DFT results

| compound | symmetry | method | result |
|---|---|---|---|
| calcium chromate(V) (Ca<sub>3</sub>Cr<sub>2</sub>O<sub>8</sub>) | C2 | r2SCAN+U | Cr 3d orbital occupancy per atom 3.9; DOS-weighted average of E − E<sub>VBM</sub> over occupied Cr 3d states -5.05 eV; O 2p orbital occupancy per atom 5.0; DOS-weighted average of E − E<sub>VBM</sub> over occupied O 2p states -4.10 eV |
| C<sub>20</sub>H<sub>24</sub>N<sub>2</sub> | P-1 | r2SCAN+rVV10 | C 2p orbital occupancy per atom 2.9; DOS-weighted average of E − E<sub>VBM</sub> over occupied C 2p states -4.74 eV; H 1s orbital occupancy per atom 0.7; DOS-weighted average of E − E<sub>VBM</sub> over occupied H 1s states -5.05 eV; N 2p orbital occupancy per atom 3.5; DOS-weighted average of E − E<sub>VBM</sub> over occupied N 2p states -3.76 eV |
| double perovskite LiLa<sub>2</sub>ReO<sub>6</sub> | - | r2SCAN | O 2p orbital occupancy per atom 4.8; DOS-weighted average of E − E<sub>VBM</sub> over occupied O 2p states -4.29 eV |
| Sc<sub>4</sub>IrGe<sub>8</sub> | Pmm2 | r2SCAN | Sc 3d orbital occupancy per atom 1.9; Sc 3d-band center vs. E<sub>F</sub> (occupied states) -2.06 eV; Ir 5d orbital occupancy per atom 8.1; Ir 5d-band center vs. E<sub>F</sub> (occupied states) -3.39 eV; Ge 4s orbital occupancy per atom 1.4; Ge 4s-band center vs. E<sub>F</sub> (occupied states) -8.64 eV |
| NaBeH<sub>3</sub> | P2<sub>1</sub>/c | r2SCAN | H 1s orbital occupancy per atom 1.2; DOS-weighted average of E − E<sub>VBM</sub> over occupied H 1s states -1.58 eV |
| YNiRh<sub>2</sub>B | P4/mmm | r2SCAN | Y 4d orbital occupancy per atom 2.0; Y 4d-band center vs. E<sub>F</sub> (occupied states) -3.14 eV; Ni 3d orbital occupancy per atom 8.9; Ni 3d-band center vs. E<sub>F</sub> (occupied states) -2.09 eV; Rh 4d orbital occupancy per atom 8.3; Rh 4d-band center vs. E<sub>F</sub> (occupied states) -3.05 eV |
| C<sub>8</sub>H<sub>7</sub>I<sub>2</sub>NS<sub>2</sub> | Pna2<sub>1</sub> | r2SCAN+rVV10 | S 3p orbital occupancy per atom 3.9; DOS-weighted average of E − E<sub>VBM</sub> over occupied S 3p states -3.64 eV; I 5p orbital occupancy per atom 5.1; DOS-weighted average of E − E<sub>VBM</sub> over occupied I 5p states -1.77 eV |
| Ca<sub>2</sub>Au<sub>4</sub>ZnGa<sub>3</sub> | P-4m2 | r2SCAN | Au 5d orbital occupancy per atom 9.6; Au 5d-band center vs. E<sub>F</sub> (occupied states) -5.13 eV; Zn 3d orbital occupancy per atom 10; Zn 3d-band center vs. E<sub>F</sub> (occupied states) -7.54 eV; Ga 4s orbital occupancy per atom 1.5; Ga 4s-band center vs. E<sub>F</sub> (occupied states) -6.53 eV |
| C<sub>12</sub>H<sub>16</sub>Cl<sub>2</sub>CuN<sub>4</sub>O<sub>4</sub> | P2<sub>1</sub>/c | r2SCAN+rVV10 | N 2p orbital occupancy per atom 3.8; DOS-weighted average of E − E<sub>VBM</sub> over occupied N 2p states -5.79 eV; H 1s orbital occupancy per atom 0.5; DOS-weighted average of E − E<sub>VBM</sub> over occupied H 1s states -6.87 eV; Cu 3d orbital occupancy per atom 9.2; DOS-weighted average of E − E<sub>VBM</sub> over occupied Cu 3d states -2.07 eV |
| Cs2ZnRu(CN)6 | Fm-3m | r2SCAN | C 2p orbital occupancy per atom 2.5; DOS-weighted average of E − E<sub>VBM</sub> over occupied C 2p states -3.62 eV; N 2p orbital occupancy per atom 3.8; DOS-weighted average of E − E<sub>VBM</sub> over occupied N 2p states -3.52 eV |
| U<sub>2</sub>VS<sub>6</sub> | P2<sub>1</sub>/c | r2SCAN | U 6d orbital occupancy per atom 2.4; U 5f orbital occupancy per atom 2.9; U 5f-band center vs. E<sub>F</sub> (occupied states) -0.95 eV; V 3d orbital occupancy per atom 3.7; V 3d-band center vs. E<sub>F</sub> (occupied states) -2.35 eV; S 3p orbital occupancy per atom 4.4 |
| Ti<sub>3</sub>SnO | Pm-3m | r2SCAN | Ti 3d orbital occupancy per atom 2.9; Ti 3d-band center vs. E<sub>F</sub> (occupied states) -1.91 eV; Sn 5s orbital occupancy per atom 1.4; Sn 5s-band center vs. E<sub>F</sub> (occupied states) -8.67 eV; Sn 5p orbital occupancy per atom 3.3; Sn 5p-band center vs. E<sub>F</sub> (occupied states) -3.44 eV |
| nickel chromate (NiCrO<sub>4</sub>) | Cmcm | r2SCAN+U | Ni 3d orbital occupancy per atom 8.1; DOS-weighted average of E − E<sub>VBM</sub> over occupied Ni 3d states -2.52 eV; Cr 3d orbital occupancy per atom 3.9; DOS-weighted average of E − E<sub>VBM</sub> over occupied Cr 3d states -4.07 eV; O 2p orbital occupancy per atom 4.8; DOS-weighted average of E − E<sub>VBM</sub> over occupied O 2p states -2.85 eV |
| La<sub>2</sub>Cu<sub>3</sub>Zn<sub>5</sub> | Ibam | r2SCAN | La 5d orbital occupancy per atom 2.9; La 5d-band center vs. E<sub>F</sub> (occupied states) -2.10 eV; La 4f orbital occupancy per atom 0.2; La 4f-band center vs. E<sub>F</sub> (occupied states) -1.56 eV; Cu 3d orbital occupancy per atom 9.8; Cu 3d-band center vs. E<sub>F</sub> (occupied states) -3.14 eV |
| LiCdSbF<sub>6</sub> | P312 | r2SCAN | F 2p orbital occupancy per atom 5.7; DOS-weighted average of E − E<sub>VBM</sub> over occupied F 2p states -3.96 eV |
| NpO2Cl2 | Pnma | r2SCAN+U | Cl 3p orbital occupancy per atom 5.3; DOS-weighted average of E − E<sub>VBM</sub> over occupied Cl 3p states -1.17 eV |